trigonal SiPdGe in P31m, No. 157
functional: GGA-PBE
ΔHf: -0.09 eV/atom

trigonal V₂Nb₄C₃ in P3̄m1, No. 164
functional: GGA-PBE
ΔHf: -0.49 eV/atom

Pd3Co3Si2Ge in Pm
functional: revTPSS
remark: doubtful: it includes the strain energy of another functional's geometry
ΔHf: -0.42 eV/atom

orthorhombic Zr₃NbTi₄Si₈ in Pmm2, No. 25
functional: r²SCAN
remark: doubtful: it includes the strain energy of another functional's geometry
ΔHf: -0.48 eV/atom

HfZrGe2O8 in P2
functional: r²SCAN
ΔHf: -2.75 eV/atom

2H-silicon carbide in P6₃mc, No. 186, wurtzite input cell
functional: r2SCAN+D3(BJ)
ΔHf: -0.38 eV/atom
measured: SiC (3C, F-43m): formation enthalpy -62.7 kJ/mol (298 K)

trigonal AlB₅N₆ in P31m, No. 157
functional: GGA-PBE
ΔHf: -1.09 eV/atom

CoAg in P-6m2
functional: GGA-PBE
ΔHf: 0.44 eV/atom

trigonal ordered SnS₀.₅Se₁.₅ in P3̄m1, No. 164, P3̄m1 chemical order, 12% hetero-pairs
functional: PBE+D3
remark: doubtful: it includes the strain energy of another functional's geometry
ΔHf: -0.34 eV/atom

trigonal Bi₈Se₃P in P3m1, No. 156
functional: rVV10
ΔHf: -0.06 eV/atom

Pb2HfSnO6 in P4/mmm
functional: GGA-PBEsol
ΔHf: -2.05 eV/atom

skutterudite cobalt triphosphide
functional: SevenNet-0 (machine-learned potential)
ΔHf: -0.51 eV/atom
measured: formation enthalpy -204.7 kJ/mol, or -0.5304 eV/atom (298 K, relative to white phosphorus)